Computed values

Crystal, Space group, Method, Density of states within about 0.4 eV of the Fermi level [states/eV per atom]
BiPTe, No. 62, BEEF-vdW, 0.213